DFT results

(211)-oriented Ga1 Li1 O1 Sm2 surface [P4/mmm]
functional: r2SCAN+rVV10
surface energy: 1.4 J/m2

Cu1 O4 Ru1 [Pnc2]
functional: r2SCAN
bulk modulus K: 191 GPa

N6 Sc5 Ti1 [C2/m]
functional: r2SCAN
shear modulus of elasticity: 178 GPa
modulus of elasticity in tension: 423 GPa

ThSiO4 [I41/amd]
functional: HSE06
computed electronic band gap: 7.0 eV